| crystal | functional | remark | segregation energy from its most stable site in bulk Rh (negative if bound) [eV] |
|---|---|---|---|
| Ti diffusion along the Σ5(310)[001] STGB in fcc Rh | RPBE | the same calculation in r2SCAN missed its lab check | -0.15 |